Calculated properties

Formula & Symmetry & System & Method & Result \\
\hline
La$_2$Ge$_3$Te$_5$Se$_5$ & #31 & wavelength: 633, thickness: 10 & r2SCAN, from the optical spectrum & conduction-electron plasma energy 5.06 eV \\
Ag2PbO2 & C2/c & temperature: 300 & Boltzmann equation in r2SCAN & isotropic average of the lattice thermal conductivity at 300 K at the r2SCAN level 2.36 W m-1 K-1; lowest directional κ$_L$ at 300 K (r2SCAN, phonon BTE) 1.73 W m-1 K-1; highest-to-lowest directional ratio of lattice thermal conductivity κ$_l$ at 300 K obtained by solving the BTE with r2SCAN force constants 1.76; mean ratio of phonon line width to phonon frequency at 300 K (DFT-BTE, r2SCAN) 2.37 %; Wigner coherence term as a fraction of the total lattice thermal conductivity at 300 K (r2SCAN, Boltzmann transport) 7.15 % \\
In$_2$HgPtPd$_2$ & #26 & - & DFT (r2SCAN) & width of the hyperbolic energy window 0.00 eV; C* 9; CIE L* 72; colour coordinate a* 8; yellowness (b*) 3; lowest principal plasma energy 6.14 eV \\
Bi$_2$NbRb$_7$Sb$_2$ & #74 & - & r2SCAN+rVV10 & largest eigenvalue of κ$_{lat}$ (r2SCAN, phonon BTE, T = 300 K) 0.53 W m-1 K-1 \\
Ba2Sr3P3H & Cm & - & r2SCAN+rVV10 & ΔH$_f$ -1.20 eV atom⁻¹ \\
Ge2SiAs & R-3m & - & r2SCAN+rVV10 & ΔH$_f$ 0.00 eV atom⁻¹ \\
NiCo$_2$P$_2$O$_8$ & #12 & - & r2SCAN+U & maximum atomic magnetic moment μ$_{max}$ 2.63 μB; magnetic polarization J 0.00 T; FM stabilisation energy against the most favourable competing order -6 meV per magnetic atom \\
FeTa$_4$P & #124 & - & DFT (r2SCAN) & K$_0$ 230 GPa \\